Simulation summary

crystal	space group	theory	remark	result
rhombohedral CoSc$_{7}$Br$_{12}$	R$\bar{3}$	HSE06 + SOC	The electrons are so heavy that they may hop rather than move in bands, which the calculation assumes	undoped carriers of each sign (300 K) 2.8e+15 per cm³; undoped carriers of each sign (600 K) 3.3e+18 per cm³; undoped carriers of each sign (900 K) 4.1e+19 per cm³
Rb6AlSb3	P21/m	r2SCAN + SOC	The undoped crystal's own electrons and holes change the coefficient by 10 μV/K or more up to 10¹⁸ per cm³ at 600 K and up to 10¹⁹ at 900 K, and the second set's often at heavier doping and lower temperature too. Those values, of which some even have their sign reversed, hang on the gap, and on giving electrons and holes the same relaxation time. r2SCAN usually makes a gap too narrow. HSE06 gives these bands a gap of 0.89 eV	undoped carriers of each sign (600 K) 3.4e+16 per cm³; undoped carriers of each sign (900 K) 8.6e+17 per cm³
rhombohedral TlErSe$_{2}$	R$\bar{3}$m	HSE06	-	undoped carriers of each sign (900 K) 2.8e+15 per cm³
DyPdSb	P63mc	r2SCAN + SOC	The undoped crystal's own electrons and holes change the coefficient by 10 μV/K or more up to 10²⁰ per cm³ at 300 K, up to 10²⁰ at 600 K and up to 10²⁰ at 900 K, and the second set's often at heavier doping and lower temperature too. Those values, of which some even have their sign reversed, hang on the overlap, and on giving electrons and holes the same relaxation time. In the DFT code and without spin-orbit coupling, HSE06 gives these bands no gap	undoped carriers of each sign (300 K) 1.1e+20 per cm³; undoped carriers of each sign (600 K) 1.4e+20 per cm³; undoped carriers of each sign (900 K) 1.9e+20 per cm³
monoclinic Ca$_{2}$VN$_{3}$	C2/c	r2SCAN + SOC	-	undoped carriers of each sign (900 K) 2.6e+15 per cm³
Cu2ZnSnS4	Pmn21	HSE06 + SOC	-	undoped carriers of each sign (900 K) 2.1e+16 per cm³
hexagonal antiperovskite Ba$_{3}$SbN	P6$_{3}$/mmc	HSE06 + SOC	-	undoped carriers of each sign (900 K) 1.4e+16 per cm³
hexagonal molybdenum disulphide	P6$_{3}$/mmc	HSE06 + SOC	-	undoped carriers of each sign (900 K) 3.5e+15 per cm³
hexagonal LaPdP	P6$_{3}$/mmc	r2SCAN + SOC	The undoped crystal's own electrons and holes change the coefficient by 10 μV/K or more up to 10²⁰ per cm³ at 300 K, up to 10²¹ at 600 K and up to 10²¹ at 900 K, and the second set's often at heavier doping and lower temperature too. Those values, of which some even have their sign reversed, hang on the overlap, and on giving electrons and holes the same relaxation time. r2SCAN can close a real gap. HSE06 gives these bands no gap	undoped carriers of each sign (300 K) 5e+20 per cm³; undoped carriers of each sign (600 K) 5.6e+20 per cm³; undoped carriers of each sign (900 K) 6.7e+20 per cm³
monoclinic AgPtF$_{5}$	C2/c	r2SCAN + SOC	The undoped crystal's own electrons and holes change the coefficient by 10 μV/K or more up to 10²⁰ per cm³ at 600 K and up to 10²¹ at 900 K, and the second set's often at heavier doping and lower temperature too. Those values, of which some even have their sign reversed, hang on the gap, and on giving electrons and holes the same relaxation time. r2SCAN usually makes a gap too narrow. HSE06 gives these bands a gap of 1.82 eV; The holes are so heavy that they may hop rather than move in bands, which the calculation assumes	undoped carriers of each sign (300 K) 1.9e+16 per cm³; undoped carriers of each sign (600 K) 9e+18 per cm³; undoped carriers of each sign (900 K) 8.2e+19 per cm³
CuAu-ordered copper indium sulfide	-	r2SCAN + SOC	The undoped crystal's own electrons and holes change the coefficient by 10 μV/K or more up to 10¹⁹ per cm³ at 600 K and up to 10²⁰ at 900 K, and the second set's often at heavier doping and lower temperature too. Those values, of which some even have their sign reversed, hang on the gap, and on giving electrons and holes the same relaxation time. r2SCAN usually makes a gap too narrow. HSE06 gives these bands a gap of 1.12 eV	undoped carriers of each sign (300 K) 1.7e+16 per cm³; undoped carriers of each sign (600 K) 1.1e+18 per cm³; undoped carriers of each sign (900 K) 6.1e+18 per cm³
cinnabar-type HgSe	P3221	HSE06 + SOC	-	undoped carriers of each sign (900 K) 1.7e+16 per cm³